1. Mn3CaO4 in Pmn2_1: r²SCAN enthalpy of formation -2.2 eV atom⁻¹